* hydroxylated monoclinic HfO$_2$(-111) surface (2.3 terminal OH/nm², 2.3 bridging OH/nm²), surface Hf atom (bonded to 6 O, and to N of the adsorbate; 1.8 Å below the adsorbate-free surface's top heavy atom; one of 2 alike) beside the adsorbed product of the step O-Hf(NMe2)3* + O3 → O-Hf(NMe2)2(NMeCH2-OOOH)* (earlier: Hf(NMe2)4 binds at O-H and loses NMe2 as HNMe2), coverage 0.76 per nm²: PBEsol ΔSCF on r2SCAN+rVV10 geometries (remark: its lab check passed, but had no case like this; its calibration, in a metal, may not carry over; the product may have lower forms; less sure for a transition metal in a compound) hafnium 4f7/2 ionisation energy referred to the adsorbate-free surface's vacuum level after calibration against a single measured line 20.99 eV